Simulation summary

amorphous Al50Y38Zr12 oxide was studied in r2SCAN+rVV10 (remark: a learned potential made the glass), where its density equals 4.32 g/cm³.
melt-quenched amorphous S-Ge-Se (33 at.% Ge and 30 at.% Se, balance S) was studied in r2SCAN+rVV10 (remark: a learned potential made the glass), where its density equals 3.38 g/cm³.
Within r2SCAN+rVV10, melt-quenched amorphous silicon zirconium boron oxide (Zr/(Si+Zr+B) = 0.23, B/(Si+Zr+B) = 0.21) (remark: a learned potential made the glass) is found to have a density of 2.84 g/cm³.
Within r2SCAN+rVV10, melt-quenched amorphous HfAlON (28.6 at.% Hf, 10.6 at.% Al, 36.5 at.% O and 24.3 at.% N) (remark: a learned potential made the glass) is found to have a density of 8.52 g/cm³.
melt-quenched amorphous gallium tin zinc oxide (Sn/(Ga+Sn+Zn) = 0.35, Zn/(Ga+Sn+Zn) = 0.2) was studied in r2SCAN+rVV10 (remark: a learned potential made the glass), where its density equals 6.02 g/cm³.
Within r2SCAN+rVV10, melt-quenched amorphous IGZO (Zn:Ga:In = 63:20:17) (remark: a learned potential made the glass) is found to have a density of 5.723 g/cm³, a Young's modulus of 94.098 GPa, a mean coordination of the cations of 4.410, a mean bond length of 1.996 Å and a formation energy of -1.684 eV/atom.
melt-quenched amorphous hafnium aluminum scandium oxide (Al/(Hf+Al+Sc) = 0.33, Sc/(Hf+Al+Sc) = 0.3) was studied in r2SCAN+rVV10 (remark: a learned potential made the glass), where its density equals 6.02 g/cm³.
amorphous Fe77B17Si6 was studied in DFT-r2SCAN (remark: a learned potential made the glass), where its density equals 7.189 g/cm³, its mean coordination equals 12.22, its mean bond length equals 2.486 Å and its formation energy equals -0.007 eV/atom.